Crystal & Symmetry & System & Method & Bulk modulus [GPa] \\
\hline
monoclinic Cu2C2N2SeS & Pc & superlattice period 2 + 2 & PBEsol & 52 \\